Q: What does WC give for a neutral vacancy on the S sublattice (VS) in a sheet of RuS (36 atoms/cell)?
A: The WF is 4.9 eV.

Q: What does DFT-HSE06 give for the Ti2Zn5Si(100) surface (#55) (d_slab = 8.2 Å)?
A: The WF is 3.4 eV.